First-principles data

Within DFT (r2SCAN), Nb₂Ti₂Mg₅C₃O₆ in P3̄m1 is found to have a volume of 10.0 Å3/atom.